DFT results

HSE06 run on cubic NbMnCoGa in F-43m, (110) slab, 6.2 Å film finished: net magnetization = 1.10 μB per atom
PBEsol run on orthorhombic V5MnRu6 in Cmmm, (010) slab, 12.6 Å film (remark: not the ground state) finished: net magnetization = 0.33 μB per atom
PBEsol run on Fe2Co3Ga in P-3m1, (10-10) surface, 3.4 Å film finished: net magnetization = 1.61 μB per atom
PBEsol run on hexagonal V2FePt6 in P-62m, (10-10) slab, 6.4 Å film (remark: not the ground state; doubtful: the cells may be in different spin or electronic states, so their differences needn't come from the stated change) finished: net magnetization = 0.50 μB per atom
HSE06 run on hexagonal TaNb2VN4 in P-6m2, (11-20) slab, 5.8 Å film (remark: doubtful) finished: net magnetization = 0.21 μB per atom
HSE06 run on Co2SnGe in P21/c, (001) surface, 10.7 Å film finished: net magnetization = 0.65 μB per atom
PBEsol run on trigonal Fe5Si in P-3m1, (11-20) slab, 5.9 Å film finished: net magnetization = 1.80 μB per atom
r2SCAN run on MnRuCoGa in F-43m finished: net magnetization = 0.81 μB per atom
r2SCAN run on FeAuSb4 in P21/c, (010) surface, 6.4 Å film finished: net magnetization = 0.20 μB per atom
vdW-DF2 run on CdNiF4 in Cmmm, (100) surface, 10.4 Å film finished: net magnetization = 0.33 μB per atom
HISS run on trigonal AcCuTeO6 in P312 finished: net magnetization = 0.22 μB per atom
PBEsol run on cubic CrRh3 in Pm-3m finished: net magnetization = 0.29 μB per atom